Simulation summary

S-adsorbed Ir(111) (θ = 1.3 S/nm², initially adsorbate-free surface), simulation cell with a 0.76 nm² cross-section parallel to the surface by r²SCAN+rVV10 (remark: this method missed its lab check on level shifts) → E$_{vac}$ − E$_F$ 5.49 eV, work-function difference, modified minus unmodified surface -0.16 eV
initially bare Al(110), after adsorbing 1.1 N per nm², 0.90 nm² cell by RPBE//r²SCAN+rVV10 (remark: r2SCAN+rVV10 missed its lab check on level shifts) → E$_{vac}$ − E$_F$ 3.99 eV, work-function difference, modified minus unmodified surface -0.04 eV